Computed values

Formula & System & Theory & Remark & Result \\
\hline
amorphous In-Ga-Zn oxide (In:Ga:Zn = 5:1:3) & O atom (bonded to 2 In and 2 Zn; 3.21 Å from the defect) (the higher in coupling of 2 such) at an O vacancy holding one H (charge +1; as H on metal; the missing O was bonded to 3 In and 1 Zn; nearest metals Zn at 1.8 Å, In at 2.2 Å, In at 2.3 Å, In at 2.5 Å and In at 3.6 Å) & HSE06 on r2SCAN geometries & such values missed their lab check; a learned potential made the glass & quadrupole coupling C_Q of ¹⁷O 3.90 MHz \\
amorphous In-Ga-Zn-O (In:Ga:Zn = 1:1:4) & O atom (bonded to 4 Zn at 1.95 to 2.02 Å), pristine, quenched model 3 & DFT-r2SCAN & such values missed their lab check; a learned potential made the glass & quadrupole coupling C_Q of ¹⁷O 1.39 MHz; field-gradient asymmetry η 0.83 \\
a-InGaZnO$_4$ model prepared by cooling at 270 K/ps & O atom (bonded to 3 In and 1 Ga; 2.88 Å from the defect) at an O vacancy (charge +2; the missing O was bonded to 1 In, 1 Ga and 1 Zn; nearest metals In at 1.9 Å, Zn at 2.0 Å, Ga at 2.5 Å, Ga at 3.1 Å and Ga at 3.3 Å) & HSE06 on r2SCAN geometries & such values missed their lab check; a learned potential made the glass & quadrupole coupling C_Q of ¹⁷O 2.51 MHz \\
amorphous-phase In$_2$O$_3$ & O atom (bonded to 3 In; 1.68 Å from the defect) at interstitial H (charge -1; as a hydroxyl; nearest metals In at 2.6 Å, In at 2.6 Å, In at 2.8 Å, In at 2.9 Å and In at 3.0 Å) & DFT-r2SCAN & such values missed their lab check; a learned potential made the glass; it may ionize in a larger cell; metals trap two of the electrons, and in HSE06 such forms are almost never as stable as charge +1; includes a lasting rearrangement of the glass & quadrupole coupling C_Q of ¹⁷O 4.92 MHz; field-gradient asymmetry η 0.69 \\
amorphous In-Ga-Zn oxide (In:Ga:Zn = 1:3:6) & O atom (bonded to 1 In and 2 Zn; 2.99 Å from the defect) at an O vacancy (charge 0; the missing O was bonded to 1 In, 2 Ga and 1 Zn; nearest metals Ga at 1.7 Å, Ga at 1.7 Å, Zn at 1.8 Å, In at 2.7 Å and Ga at 3.2 Å) & HSE06 on r2SCAN geometries & such values missed their lab check; a learned potential made the glass; the sign means little, as η is near 1 & quadrupole coupling C_Q of ¹⁷O -3.68 MHz \\
amorphous ternary oxide containing gallium and zinc in a mole ratio of 1 to 2 & O atom (bonded to 1 Ga and 3 Zn at 1.93 to 2.03 Å), pristine, quenched model 1 & HSE06 on r2SCAN geometries & such values missed their lab check; a learned potential made the glass & quadrupole coupling C_Q of ¹⁷O 1.84 MHz \\
amorphous In-Ga-Zn-O (In:Ga:Zn = 1:1:2) & O atom (bonded to 1 In, 1 Ga and 2 Zn; 3.54 Å from the defect) at interstitial H (charge -1; as H on metal; nearest metals Zn at 1.7 Å, In at 1.9 Å, Zn at 3.2 Å, Ga at 3.3 Å and Ga at 3.3 Å) & LAK on r2SCAN geometries & such values missed their lab check; a learned potential made the glass; usually not the lowest form at this charge & quadrupole coupling C_Q of ¹⁷O 2.62 MHz \\
amorphous Ga-Zn oxide (Ga:Zn = 5:1) & O atom (bonded to 3 Ga; 3.08 Å from the defect) at an O vacancy holding one H (charge +1; as H on metal; the missing O was bonded to 3 Ga; nearest metals Ga at 1.8 Å, Ga at 2.2 Å, Ga at 2.4 Å, Ga at 3.3 Å and Ga at 3.5 Å) & HSE06 on r2SCAN geometries & such values missed their lab check; a learned potential made the glass & quadrupole coupling C_Q of ¹⁷O 6.54 MHz \\
amorphous In-Ga-Zn-O (In:Ga:Zn = 2:1:2) & O atom (bonded to 2 In and 1 Ga; 2.79 Å from the defect) at an O vacancy (charge +2; the missing O was bonded to 1 In and 3 Zn; nearest metals Zn at 1.8 Å, Zn at 2.7 Å, In at 3.1 Å, Zn at 3.5 Å and Ga at 3.6 Å) & LAK on r2SCAN geometries & such values missed their lab check; a learned potential made the glass; includes a lasting rearrangement of the glass & quadrupole coupling C_Q of ¹⁷O 4.47 MHz \\
amorphous In-Ga-Zn-O (In:Ga:Zn = 3:1:1) & O atom (bonded to 2 In, 1 Ga and 1 Zn; 3.51 Å from the defect) at interstitial H (charge +1; as a hydroxyl; nearest metals Ga at 2.4 Å, Zn at 2.7 Å, Zn at 2.8 Å, Zn at 2.9 Å and Ga at 3.0 Å) & HSE06 on r2SCAN geometries & such values missed their lab check; a learned potential made the glass & quadrupole coupling C_Q of ¹⁷O 1.15 MHz \\
amorphous ternary oxide containing indium and gallium in a mole ratio of 2 to 1 & O atom (bonded to 2 In and 1 Ga at 1.98 to 2.14 Å), pristine, quenched model 2 & HSE06 on r2SCAN geometries & such values missed their lab check; a learned potential made the glass & quadrupole coupling C_Q of ¹⁷O 4.43 MHz \\
amorphous ternary oxide containing indium and zinc in a mole ratio of 1 to 5 & O atom (bonded to 4 Zn; 2.69 Å from the defect) at an O vacancy (charge 0; the missing O was bonded to 4 Zn; nearest metals Zn at 1.7 Å, Zn at 1.9 Å, Zn at 2.1 Å, Zn at 2.8 Å and Zn at 2.9 Å) & DFT-r2SCAN & such values missed their lab check; a learned potential made the glass; it may ionize in a larger cell & quadrupole coupling C_Q of ¹⁷O -1.85 MHz; field-gradient asymmetry η 0.44 \\
amorphous In-Ga-Zn oxide (In:Ga:Zn = 3:2:1) & O atom (bonded to 3 In and 1 Ga; 3.01 Å from the defect) at an O vacancy holding one H (charge +1; as H on metal; the missing O was bonded to 2 In and 2 Ga; nearest metals In at 2.0 Å, Ga at 2.3 Å, In at 2.3 Å, Ga at 2.4 Å and In at 2.9 Å) & DFT-r2SCAN & such values missed their lab check; a learned potential made the glass & quadrupole coupling C_Q of ¹⁷O 1.84 MHz; field-gradient asymmetry η 0.20 \\
amorphous In-Ga-Zn-O (In:Ga:Zn = 2:1:1) & O atom (bonded to 2 In and 2 Zn; 2.44 Å from the defect) at an O vacancy holding two H (charge 0; as two H on metals; the missing O was bonded to 1 In, 1 Ga and 2 Zn; nearest metals In at 1.9 Å, Ga at 2.0 Å, Zn at 2.1 Å, Zn at 2.2 Å and Zn at 3.6 Å) & HSE06 on r2SCAN geometries & such values missed their lab check; a learned potential made the glass & quadrupole coupling C_Q of ¹⁷O -1.90 MHz \\
amorphous In-Zn oxide (In:Zn = 1:2) & O atom (bonded to 1 In and 3 Zn at 2.01 to 2.17 Å), defect-free, quenched sample 1 & DFT-r2SCAN & such values missed their lab check; a learned potential made the glass & quadrupole coupling C_Q of ¹⁷O 3.67 MHz; field-gradient asymmetry η 0.54 \\
amorphous In-Ga-Zn-O (In:Ga:Zn = 2:1:3) & O atom (bonded to 1 Ga and 2 Zn; to 1 Ga and 3 Zn without the defect; 3.01 Å from the defect) at an O vacancy (charge +2; the missing O was bonded to 2 In, 1 Ga and 1 Zn; nearest metals In at 2.4 Å, In at 2.5 Å, Zn at 2.6 Å, Ga at 2.8 Å and Zn at 2.9 Å) & DFT-r2SCAN & such values missed their lab check; a learned potential made the glass & quadrupole coupling C_Q of ¹⁷O 3.89 MHz; field-gradient asymmetry η 0.55 \\